Q: What does DFT (r2SCAN) give for the (001) surface of NaAu4In2 in I4/mmm?
A: The surface energy σ is 0.55 J/m².

Q: What does RPA, on RPBE's structures give for Hf$_{6}$N$_{5}$(021) in C2/m, No. 12?
A: The adsorption energy of CO in the random phase approximation is -2.40 eV.

Task: estimate the DD-r²SCANH with spin-orbit coupling result for Be$_{2}$PbSnP$_{4}$ in I$\bar{4}$, No. 82.
Answer: calculated band gap 0.74 eV

Task: estimate the DFT (r2SCAN) result for Ga$_{2}$SiS in I$\bar{4}$2d, No. 122.
Answer: volumetric mass density 3.85 g/cm³, ΔE vs. competing phases 51 meV/atom and cohesive energy (E$_{coh}$) 3.66 eV per atom